Q: What does DFT (PBE) give for Bi<sub>3</sub>Sb<sub>5</sub> in No. 160?
A: The bulk modulus B is 33 GPa.

Q: What does MACE-MPA-0 (machine-learned potential) give for cubic TaPb<sub>2</sub>ScO<sub>6</sub>?
A: The atomic volume is 13.9 Å^3/atom.

Task: estimate the AM05 result for SrLa in Cmmm.
Answer: calculated band-gap energy 0.00 eV

Task: estimate the DFT-LDA result for Cu<sub>4</sub>AgCo in No. 8 (remark: doubtful: it includes the strain energy of another functional's geometry).
Answer: formation energy per atom 0.25 eV atom⁻¹